First-principles data

We ran r²SCAN+U+rVV10 on the (1-10) face of triclinic CoC₈O₄F₄·4H₂O in No. 2 (top layer H, then OH, half a plane of O, H and F) and found that its moment within spheres of topmost atoms (Co) is 2.64 μB. We ran r²SCAN with HSE06 band edges on a magnesium-on-dysprosium substitution (MgDy) in monoclinic Dy₂OS₂ in No. 14 (site 4e, (x, y, z) = (0.08, 0.14, 0.32), μ limit with the lowest defect E_form) (remark: further charges may be stable) and found that its formation energy with Fermi level at valence band top (charge 0) is 1.92 eV and its formation energy with Fermi level at valence band top (charge -1) is 2.28 eV. We ran r²SCAN+rVV10 on a disordered solid solution of Cd₀.₇₄₃Zn₀.₂₅₇Se in No. 216 and found that its mean nearest neighbour distances (Cd–Se) is 2.64 Å and its mean nearest neighbour distances (Zn–Se) is 2.46 Å. When a disordered solid solution of Pb₀.₂₃₃La₀.₇₆₇Se in No. 225 is calculated with r²SCAN+rVV10, the volume is 28.5 Å³/atom.